r2SCAN predicts that a neutral Cu-on-La antisite defect (Cu_La) (12-fold site) in orthorhombic La₃PdCu₃ (Imm2) (35-atom simulation cell) has an average nearest-neighbor outward relaxation at the defect site of -0.040 Å and a largest atomic shift in the host crystal of 0.195 Å.
r2SCAN predicts that a neutral K vacancy (3-fold site) in Cs3RbK2Bi2 (P3m1) (32-atom cell) has an average nearest-neighbor outward relaxation at the defect site of 0.123 Å and a largest atomic shift in the host crystal of 0.521 Å.
r2SCAN+D3(BJ) gives a neutral Nb vacancy in 2H-NbSe2 (P63/mmc) (24-atom cell) an average nearest-neighbor outward relaxation at the defect site of 0.026 Å and a largest atomic shift in the host crystal of 0.091 Å.
r2SCAN gives the neutral Cu vacancy (V_Cu) (site 3 of 4) in tetragonal PtPd₂Cu₉ (P4/mmm) (48-atom simulation cell) an average nearest-neighbor outward relaxation at the defect site of -0.017 Å and a largest atomic shift in the host crystal of 0.057 Å.
r2SCAN gives the neutral Hg vacancy (V_Hg) (site 3 of 3) in monoclinic Hg₃Zn₅S₈ (Pm) (32-atom simulation cell) an average nearest-neighbor outward relaxation at the defect site of -0.113 Å and a largest atomic shift in the host crystal of 0.236 Å.
PBEsol gives a neutral Cu-on-Co antisite in CoNi4Cu3 (P2/m) (32-atom cell) an average nearest-neighbor outward relaxation at the defect site of 0.016 Å and a largest atomic shift in the host crystal of 0.065 Å.
r2SCAN gives a neutral Cu-on-Pt antisite defect (Cu_Pt) (next to 8 Cu and 4 Pt) in orthorhombic Pt₃Cu₅ (Cmmm) (32-atom simulation cell) an average nearest-neighbor outward relaxation at the defect site of -0.040 Å and a largest atomic shift in the host crystal of 0.059 Å.
r2SCAN gives a neutral Zr-on-Hf antisite in Hf3ZrN (Pm-3m) (35-atom cell) an average nearest-neighbor outward relaxation at the defect site of 0.029 Å and a largest atomic shift in the host crystal of 0.030 Å.
r2SCAN predicts that the neutral S vacancy (V_S) in rhombohedral Hf₂S₃ (R3̄) (30-atom simulation cell) has an average nearest-neighbor outward relaxation at the defect site of -0.012 Å and a largest atomic shift in the host crystal of 0.068 Å.
r2SCAN gives a neutral Y-on-Rh antisite defect (Y_Rh) in trigonal Y₃Rh₂AgIn₃ (P31m) (27-atom simulation cell) an average nearest-neighbor outward relaxation at the defect site of 0.192 Å and a largest atomic shift in the host crystal of 0.483 Å.
r2SCAN gives the neutral Zr vacancy (V_Zr) (15-fold site) in monoclinic Zr₅GaSn₂ (C2/c) (32-atom simulation cell) an average nearest-neighbor outward relaxation at the defect site of -0.002 Å and a largest atomic shift in the host crystal of 0.124 Å.
r2SCAN predicts that the neutral Y vacancy (V_Y) in hexagonal YCo₃Cu₂ (P6/mmm) (36-atom simulation cell) has an average nearest-neighbor outward relaxation at the defect site of -0.059 Å and a largest atomic shift in the host crystal of 0.246 Å.
rVV10 gives the neutral S vacancy (Vac_S) (site 5 of 6) in trigonal WVS₃Te (P3m1) (36-atom simulation cell) an average nearest-neighbor outward relaxation at the defect site of 0.325 Å and a largest atomic shift in the host crystal of 1.657 Å.
r2SCAN gives a neutral Rh-on-In antisite defect (Rh_In) in trigonal Mg₆RhIn₂ (P31m) (54-atom simulation cell) an average nearest-neighbor outward relaxation at the defect site of -0.177 Å and a largest atomic shift in the host crystal of 0.273 Å.
r2SCAN gives the neutral Nb vacancy (V_Nb) (next to 2 Cu, 10 Nb and 2 Ni) in tetragonal Nb₆NiCu (I4/mmm) (32-atom simulation cell) an average nearest-neighbor outward relaxation at the defect site of 0.021 Å and a largest atomic shift in the host crystal of 0.229 Å.
r2SCAN predicts that a neutral O vacancy (site 1 of 3) in NaSrTa2O6 (Cmmm) (30-atom cell) has an average nearest-neighbor outward relaxation at the defect site of -0.047 Å and a largest atomic shift in the host crystal of 0.066 Å.
r2SCAN gives a neutral Pd-on-Zn antisite defect (Pd_Zn) (4-fold site) in tetragonal Ba₂PdZn₃Ga₄ (P4̄m2) (30-atom simulation cell) an average nearest-neighbor outward relaxation at the defect site of -0.022 Å and a largest atomic shift in the host crystal of 0.111 Å.
r2SCAN predicts that a neutral Fe-on-Al antisite defect (Fe_Al) (8-fold site) in cubic Fe₂AlSi (Pm3̄m) (32-atom simulation cell) has an average nearest-neighbor outward relaxation at the defect site of -0.031 Å and a largest atomic shift in the host crystal of 0.031 Å.
r2SCAN predicts that the neutral Pt vacancy (V_Pt) (site 1 of 5) in triclinic Pt₅Cu₃ (P1) (24-atom simulation cell) has an average nearest-neighbor outward relaxation at the defect site of -0.051 Å and a largest atomic shift in the host crystal of 0.093 Å.
PBEsol predicts that a neutral Li vacancy in Rb2LiLuCl6 (Fm-3m) (40-atom cell) has an average nearest-neighbor outward relaxation at the defect site of 0.024 Å and a largest atomic shift in the host crystal of 0.444 Å.
PBEsol gives a neutral Co-on-Se antisite defect (Co_Se) (next to 1 Co and 3 Cr) in cubic InCr₄CoSe₈ (F4̄3m) (28-atom simulation cell) (remark: doubtful) an average nearest-neighbor outward relaxation at the defect site of -0.083 Å and a largest atomic shift in the host crystal of 0.141 Å.
r2SCAN gives a neutral Sc-on-Pt antisite (site 2 of 3) in La2ScPt4Ga3 (P-4m2) (30-atom cell) an average nearest-neighbor outward relaxation at the defect site of 0.155 Å and a largest atomic shift in the host crystal of 0.203 Å.
r2SCAN gives the neutral Yb vacancy (V_Yb) in trigonal YbCd₂Sb₂ (P3̄m1) (30-atom simulation cell) an average nearest-neighbor outward relaxation at the defect site of -0.058 Å and a largest atomic shift in the host crystal of 0.094 Å.
r2SCAN gives the neutral Ti vacancy (V_Ti) in tetragonal Cu₄TiTe₄ (I4̄2m) (36-atom simulation cell) an average nearest-neighbor outward relaxation at the defect site of -0.034 Å and a largest atomic shift in the host crystal of 0.148 Å.
r2SCAN+D3(BJ) gives the neutral W vacancy (V_W) (site 1 of 2) in monoclinic NbW₂MoSe₈ (Cm) (24-atom simulation cell) an average nearest-neighbor outward relaxation at the defect site of 0.080 Å and a largest atomic shift in the host crystal of 0.523 Å.
r2SCAN gives the neutral As vacancy (V_As) (site 7 of 8) in triclinic In₃Ga₅As₈ (P1) (32-atom simulation cell) an average nearest-neighbor outward relaxation at the defect site of -0.153 Å and a largest atomic shift in the host crystal of 0.851 Å.
r2SCAN gives the neutral Y vacancy (V_Y) (next to 2 Ge, 1 S and 3 Se) in triclinic Y₆Ge₂Se₃S (P1̄) (36-atom simulation cell) an average nearest-neighbor outward relaxation at the defect site of 0.029 Å and a largest atomic shift in the host crystal of 0.109 Å.
r2SCAN gives a neutral Cu-on-Zr antisite defect (Cu_Zr) in trigonal Zr₃Co₂Cu₃ (P31m) (24-atom simulation cell) an average nearest-neighbor outward relaxation at the defect site of -0.129 Å and a largest atomic shift in the host crystal of 0.359 Å.
r2SCAN predicts that the neutral Ta vacancy (V_Ta) in hexagonal LaTa₆Sn₆ (P6/mmm) (26-atom simulation cell) has an average nearest-neighbor outward relaxation at the defect site of -0.039 Å and a largest atomic shift in the host crystal of 0.106 Å.
HSE06 gives the neutral Cl vacancy (V_Cl) in monoclinic Cs₂HfF₄Cl₂ (C2/m) (36-atom simulation cell) an average nearest-neighbor outward relaxation at the defect site of -0.048 Å and a largest atomic shift in the host crystal of 0.128 Å.
PBEsol predicts that the neutral I vacancy (V_I) in rhombohedral LiNi₂IO₆ (R3) (40-atom simulation cell) has an average nearest-neighbor outward relaxation at the defect site of 0.151 Å and a largest atomic shift in the host crystal of 1.503 Å.
r2SCAN predicts that a neutral O vacancy (4-fold site) in Sr2IrInO6 (C2/m) (30-atom cell) has an average nearest-neighbor outward relaxation at the defect site of -0.002 Å and a largest atomic shift in the host crystal of 0.494 Å.